Computed values

Q: What does PBEsol give for CdIr2Sn2 intermetallic (#164) (biaxial ε∥ = +1%, (0001) plane)?
A: The lowest zone-center optical phonon frequency (negative if imaginary) is 74.43 cm^-1.

Q: What does r2SCAN give for RhTeS2 (#12) (biaxial ε∥ = +1.6%, (001) plane)?
A: The lowest zone-center optical phonon frequency (negative if imaginary) is 52.35 cm^-1.

Q: What does MACE-MPA-0 (machine-learned potential) give for silver palladium hydride (AgPdH3) (#194) (in the KPdH3 lattice)?
A: The lowest zone-center optical phonon frequency (negative if imaginary) is -461.4 cm^-1.

Task: estimate the PBEsol result for barium scandium bismuth oxide (Ba2ScBiO6) (#148).
Answer: lowest zone-center optical phonon frequency (negative if imaginary) 15.42 cm^-1, relative permittivity εr (electronic contribution, averaged over directions) 5.181 and direction-averaged n(0) 2.276

Q: What does r2SCAN give for YScAg4 intermetallic (#12)?
A: The lowest zone-center optical phonon frequency (negative if imaginary) is 76.40 cm^-1.

Q: What does HSE06 give for magnesium zinc mercury sulfide (MgZnHg2S4) (#121)?
A: The lowest zone-center optical phonon frequency (negative if imaginary) is 37.04 cm^-1.

Q: What does PET-OMat-S (machine-learned potential) give for Ir2ZnAl intermetallic (#123)?
A: The lowest zone-center optical phonon frequency (negative if imaginary) is 103.2 cm^-1.

Task: estimate the PBEsol result for In4Ga2N3As3 (#156).
Answer: lowest zone-center optical phonon frequency (negative if imaginary) 23.80 cm^-1

Q: What does HSE06 give for TiGaSi (Cmcm) (+0.8% uniaxial strain along [010])?
A: The lowest zone-center optical phonon frequency (negative if imaginary) is 104.6 cm^-1.

Task: estimate the MACE-MPA-0 (machine-learned potential) result for epsilon-Cu3Sn (Pmmn) (-1.2% biaxial strain in the (010) plane).
Answer: lowest zone-center optical phonon frequency (negative if imaginary) 89.41 cm^-1

Q: What does r²SCAN+D3(BJ)-ATM give for SrLu2S2H4 (#139)?
A: The lowest zone-center optical phonon frequency (negative if imaginary) is 72.44 cm^-1, the relative permittivity εr (electronic contribution, averaged over directions) is 6.197, the direction-averaged n(0) is 2.489 and the optical anisotropy Δn (ne − no) is -0.048.

Task: estimate the PBEsol result for CdAlNO (Pmc21).
Answer: lowest zone-center optical phonon frequency (negative if imaginary) 67.46 cm^-1, relative permittivity εr (electronic contribution, averaged over directions) 5.276 and direction-averaged n(0) 2.297

Q: What does r2SCAN give for Bi2O2Se (I4/mmm)?
A: The lowest zone-center optical phonon frequency (negative if imaginary) is 18.97 cm^-1.

Task: estimate the PBEsol result for AgZrTa (Cmme).
Answer: lowest zone-center optical phonon frequency (negative if imaginary) 26.79 cm^-1, total EPC strength λ 0.962 and mean free path of electrons at 300 K 2.508 nm

Task: estimate the PBEsol result for ordered Mg0.25Zn0.75O (#215) (external pressure of 6 GPa).
Answer: lowest zone-center optical phonon frequency (negative if imaginary) 118.5 cm^-1, lattice thermal conductivity (κxx + κyy + κzz)/3 at 300 K 30.55 W m⁻¹ K⁻¹ and mean phonon thermal conductivity κph at 300 K, excluding phonon-isotope scattering 33.80 W m⁻¹ K⁻¹

Task: estimate the rVV10 result for silicon monophosphide (SiP) (#160).
Answer: lowest zone-center optical phonon frequency (negative if imaginary) 106.5 cm^-1